a shorted capacitor of polar (Pca21) Hf0.5Zr0.5O2 (001) between HfN(110) electrodes, 8 cation planes thick, ordered alloy, rock-salt HfN strained to fit the film, abrupt single-domain model, polarization counted from cubic fluorite, at the interface that the polarization points away from by r²SCAN+rVV10 (remark: not checked against measurements; the electrode is strained by up to 5.1%; the film reconstructed here) -> number of contacts per unit area between film Zr and electrode Hf atoms 11.4 per nm², shortest Zr(film)–Hf(electrode) distance 3.08 angstrom, average Zr(film)–Hf(electrode) bond length 3.38 angstrom, areal number density of hafnium–hafnium contacts between film and electrode 7.6 per nm², shortest interatomic distance between hafnium in the film and hafnium in the electrode 3.10 angstrom, avg. film-to-electrode Hf–Hf contact length 3.70 angstrom